CoI2 (P-3m1): calculated and measured properties

### Lattice constant a
| source | value | notes |
|---|---|---|
| rev-vdW-DF2 | 3.848 Å | calculated |
| lab | 3.96 Å | CdI2 type |
| lab | 3.97 Å | CdI2 type (C6) |

### Lattice constant c
| source | value | notes |
|---|---|---|
| rev-vdW-DF2 | 6.244 Å | calculated |
| lab | 6.65 Å | CdI2 type |

### Density
| source | value | notes |
|---|---|---|
| rev-vdW-DF2 | 6.484 g/cm³ | calculated |
| lab | 5.68 g/cm³ | 288 to 298 K |